DFT results

P6/mmm FeSn(0001) on Pnma SrCaSn(100); r2SCAN+rVV10 with HSE06 band edges (remark: this method failed a lab check: a barrier's change between two metals on one substrate); ΦBn: 0.48 eV; ΦBp: 0.14 eV
monolayer HfS2 on Ru(10-10); r2SCAN+rVV10 with HSE06 band edges (remark: this method failed a lab check: a barrier's change between two contacts, against spectra); ΦBn: 0.582 eV; ΦBp: 1.471 eV
4H-SiC covered by amorphous Dy0.6Al0.4O1.5; r2SCAN with hybrid band edges (remark: a learned potential made the glass; this method failed a lab check: barrier for electrons; 4f levels left out); conduction band discontinuity (insulator minus the semiconductor): 0.591 eV
Nb4N5/Cd2SeTe (001); r2SCAN with HSE06 band edges (remark: this method failed its lab check); ΦBn: 0.09 eV; ΦBp: 1.01 eV
Sb in place of Ge at the interface of PtGe2(100) on Ge(001), 1.55×10¹⁴ per cm²; HSE06 (remark: the Fermi level reaches a band edge; a lone dopant may differ; an idealized interface; the same calculation in r2SCAN failed its lab check); n-type Schottky barrier ΦBn: 0.63 eV; φB,p: 0.12 eV
HfOs/InGaP2 (001); r2SCAN with HSE06 band edges (remark: this method failed its lab check); ΦBn: 0.76 eV; ΦBp: 0.97 eV
TiP on AlGaN2(0001); r2SCAN with HSE06 band edges (remark: this method failed its lab check); ΦBn: 0.94 eV; ΦBp: 3.24 eV
VSi2/Si (110), with segregated In; r2SCAN with HSE06 band edges (remark: this method failed its lab check); ΦBn: 0.75 eV; ΦBp: 0.36 eV